Computed values

| formula | system | theory | remark | isotropic ⁶⁹Ga hyperfine coupling a [MHz] | axial ⁶⁹Ga hyperfine coupling b (A∥ = a + 2b) [MHz] |
|---|---|---|---|---|---|
| wurtzite gallium nitride | complex of Cd at the Ga position and F at an interstitial site (Cd_{Ga}–F_{i}), charge -1, spin 1/2, about C1 symmetry, nucleus: Ga with 4 N at 1.88 to 1.95 Å, 1.88 Å from the atom with the most spin | r²SCAN on HSE06 geometries | the isotropic part lacks core polarization; in a test radical the isotropic part was over 25% off the all-electron value | -119 | 5.72 |